Calculated properties

amorphous multicomponent oxide with In, Ga and Zn cations in a mole ratio of 3:2:1, 12 Zn atoms, non-defective cell, melt-quench realization 7 by r²SCAN (remark: not checked against measurements; a learned potential made the glass) => one-sigma scatter of initial-state 1s BE shifts among Zn atoms 0.35 eV, minimum initial-state ΔBE(Zn 1s) referenced to the average BE -0.58 eV, maximum initial-state Zn 1s binding-energy shift relative to the mean over these atoms 0.66 eV
amorphous ternary oxide containing indium and zinc in a mole ratio of 1 to 3, 54 Zn atoms, non-defective cell, melt-quench realization 5 by r²SCAN (remark: not checked against measurements; a learned potential made the glass) => one-sigma scatter of initial-state 1s BE shifts among Zn atoms 0.23 eV, minimum initial-state ΔBE(Zn 1s) referenced to the average BE -0.50 eV, maximum initial-state Zn 1s binding-energy shift relative to the mean over these atoms 0.45 eV